Calculated properties

We ran r2SCAN+rVV10 on a Pbcn ZrO2 (100) slab in vacuum (6 cation layers) (indexed on a 5.0 × 5.6 × 5.2 Å cell, in-plane lattice relaxed, with areas as cut, bare) (remark: not checked against measurements; the Pbcn crystal isn't quite a minimum; the film left that phase as it relaxed, and what it became depends on the search) and found that its mean bond length of O bound to 2 cations (at the face with the higher vacuum level) is 2.04 Å, its mean Bader charge of O bound to 2 cations (at the face with the higher vacuum level) is -1.27 e, its mean bond length of O bound to 3 cations (at the face with the higher vacuum level) is 2.13 Å, its mean Bader charge of O bound to 3 cations (at the face with the higher vacuum level) is -1.35 e, its mean bond length of O bound to 4 cations (at the face with the higher vacuum level) is 2.22 Å and its mean Bader charge of O bound to 4 cations (at the face with the higher vacuum level) is -1.36 e.
When the Pt_Si–O_i pair in Si-I (charge -1, spin 1/2, about Cs symmetry, nucleus: Si with 1 Pt at 2.34 Å and 3 Si at 2.34 to 2.36 Å, 2.34 Å from the atom with the most spin, mean of 2 alike) is calculated with DD-PBE0 on HSE06 geometries (remark: sensitive to the k-mesh), the net spin on the atom (in its Voronoi cell) is 0.140 electrons.
We ran DD-PBE0 on HSE06 geometries on Vac_Si in β-Si3N4 (space group P63/m) (charge 0, spin 1, about Cs symmetry, nucleus: Si with 4 N at 1.71 to 1.74 Å, 1.71 Å from the atom with the most spin, mean of 2 alike) (remark: the isotropic part lacks core polarization) and found that its isotropic ²⁹Si hyperfine coupling a is 14.7 MHz and its axial ²⁹Si hyperfine coupling b (A∥ = a + 2b) is -0.34 MHz.
When CH2C(N)CHO(ads) on Cu(111) is calculated with RPBE//rev-vdW-DF2 (remark: the same calculation in rev-vdW-DF2 missed its lab check), the formation energy (against CH4(g), NH3(g), H2O(g) and H2(g)) is 6.50 eV.